La3ScO6 (#8) was studied in WC (remark: doubtful: it includes the strain energy of another functional's geometry), where its ΔE_f equals -3.42 eV/atom.

Within r2SCAN+rVV10, Cr2OSCl2 (#25) is found to have a harmonic average of the effective mass of holes over crystal directions of 0.946 m_e and a max. atomic spin moment m_s of 3.068 μB.

Hf3Cu4Ge2 (#189) was studied in WC, where its computed band gap equals 0.00 eV.

WMoO6 (#225) (biaxial ε_∥ = -2.4%, (001) plane) was studied in HSE06@PBE, where its computed band gap equals 1.49 eV.

Sr3Bi4 (#43) was studied in GGA-PBE, where its ΔE_f equals -0.70 eV/atom.

Within HSE, GeSiCSn (#156) (biaxial ε_∥ = +0.8%, (0001) plane) (remark: doubtful: the step to a band edge, which was taken from another method's bands, may not hold here) is found to have a computed band gap of 0.00 eV.

NbMn4Ni4As4 (I4/m) was studied in GGA-PBE, where its volume equals 13.8 Å3/atom.

SnHfO4 (#88) (lattice fixed to that of SnGeO4) was studied in revTPSS, where its computed direct gap E_g,dir equals 3.651 eV.

CdCoF4 (#65) (+4.5% shear, axes [001] and [100]) was studied in SevenNet-0 (machine-learned potential), where its ΔE vs. the undeformed cell equals 2.525 meV atom⁻¹ and its shearing stress (τ) equals 1.256 GPa.

cubic cadmium monosulfide (#216) was studied in HSE06@PBE, where its computed direct gap E_g,dir equals 1.986 eV. Experimentally, it has a band gap of 2.4 eV (zincblende, 300 K, direct).

Within HSE06@PBE, CaFCl (#194) (under biaxial strain of +2% in the (11-20) plane, other dimensions fixed) is found to have a computed band gap of 6.99 eV.

CsKAgSbCl6 (P4/nmm) was studied in GGA-PBEsol, where its volume equals 29.0 Å3/atom.

Within LAK, Fe7Ni (#187) (-3% uniaxial deformation along [0001]) is found to have a magnetic moment per atom of 2.37 Bohr magnetons per atom.

A sheet of BiInSe3 (+1.6% biaxial strain in its plane) was studied in GGA-PBE (remark: doubtful), where its electron affinity equals 5.16 eV.

Within r²SCAN, zirconium(IV) oxide (#29) (+2.4% uniaxial deformation along [100]) is found to have a d_max from Zr to its first coordination shell of 2.331 angstrom and an average transverse strain of -0.500 %.

TiMo3N4 (#187) (+0.8% uniaxial deformation along [11-20]) was studied in GGA-PBEsol, where its c-axis length equals 11.21 angstrom, its mass density equals 8.323 g cm⁻³, its average nearest-neighbour interatomic distance equals 2.131 angstrom, its shortest bond length from Mo to its first coordination sphere equals 2.118 angstrom, its d_max from Mo to its first coordination shell equals 2.220 angstrom and its average transverse strain equals -0.181 %.